compound, symmetry, system, method, result
(100) RuAsSe surface, P21, 11.2 Å film, DFT-PBEsol, valence band maximum below the vacuum level 5.12 eV
Fe2Ru4InGa, P4/mmm, -, MACE-MPA-0 (machine-learned potential), volume per atom 14.4 Å^3/atom